{"formula": "amorphous Al2O3 surface with an OH density of 7.2 nm⁻²", "case": "Mo(CO)6 adsorbed on a full inhibitor layer of (dimethylamino)trimethylsilane (bound by SiMe3(NMe2) + H* → SiC3H9* + C2H7N; 2.7 per nm²), 1.11 nm² slab cell, gas phase at 10 Pa", "xc": "transition-state theory on HSE06-D3(BJ)//r²SCAN+rVV10", "remark": "not checked against measurements; one patch of a glass that a learned potential made; the slab has a lower form; with estimated vibrations", "log10 θeq of the intact molecule at 250 °C, neglecting reactions": -6.5}
{"formula": "a-SiO2 in the dried state (surface concentration of free OH: 1.4/nm²) with Si sites that are strained and exposed", "case": "SnCl4 adsorbed, 1.45 nm² slab cell, gas phase at 10 Pa", "xc": "transition-state theory on ωB97M-V//r²SCAN+rVV10", "remark": "not checked against measurements; one patch of a glass that a learned potential made; the slab has a lower form", "log10 θeq of the intact molecule at 250 °C, neglecting reactions": -5.1}
{"formula": "bare Ru(0001)", "case": "MoO2Cl2 adsorbed on a full inhibitor layer of acetic acid (bound by AcOH → C2H3O2* + ½ H2; 7.6 per nm²), 1.57 nm² cell, gas at 10 Pa", "xc": "transition-state theory on rev-vdW-DF2//r²SCAN+rVV10", "remark": "not checked against measurements; the adsorbed precursor is ionized, so this holds only at about one per cell; with estimated vibrations", "log10 θeq of the intact molecule at 400 °C, neglecting reactions": -8.5}
{"formula": "clean TiN(100) surface", "case": "tetrakis(dimethylamido)hafnium adsorbed on a full inhibitor layer of butanethiol (bound by BuSH → C4H9S* + ½ H2; 5.6 per nm²), 1.78 nm² slab cell, gas phase at 10 Pa", "xc": "transition-state theory on rev-vdW-DF2//r²SCAN+rVV10", "remark": "not checked against measurements; its electronic state is in doubt; the reference layer relaxed to a lower form; with estimated vibrations", "log10 θeq of the intact molecule at 250 °C, neglecting reactions": -11.5}